Computed values

SrSnPb2 (P4/mmm), 0.5 GPa by PBE+D3(BJ) => average volume per atom 30.1 A^3/atom
La2OsCo3 (P63/mmc) by PBE => a-axis lattice constant 5.360 Å, cell parameter along the c axis 8.306 Å
B2NP (R3m), ε_biax = -1.5% in the (0001) plane by PET-OMAD-S (machine-learned potential) => average volume per atom 8.5 A^3/atom
In3GaO6 (R-3), R-3 order with 12% unlike pairs by r²SCAN (remark: doubtful: it includes the strain energy of another functional's geometry) => energy per atom referenced to the R3 atomic arrangement 9.046 meV/atom
CsSnI2Br perovskite (P4/mmm), atomic ordering with Pmmm symmetry by PBEsol => average volume per atom 43.5 A^3/atom
LiAuCl2 (R-3m), at 9 GPa by HSE06+SOC => calculated E_g (direct) 2.992 eV
CoCuAl2 (P4/mmm), +1.5% uniaxial strain along [100] by PBE => net magnetization 0.12 μ_B/atom
TaWCN (Cm) by PBEsol => average volume per atom 10.5 A^3/atom
SnGe3Si12 (R3m), -0.75% biaxial strain in the (0001) plane by r²SCAN => energy difference ΔE with respect to the unstrained lattice 1.658 meV/atom, mean in-plane normal stress in the tension-positive convention -1.611 GPa
La7Co3 (P63mc) by PBE (remark: without LO-TO splitting) => highest optical phonon frequency at Γ 133 1/cm
Cd4S3Se (Cm), at 2 GPa by PBE => first-shell Se bond distance (max.) 2.639 Å, volume change -3.531 %
KLaTi2O6 (Amm2) by RPBE => electron effective mass m* 0.96 m0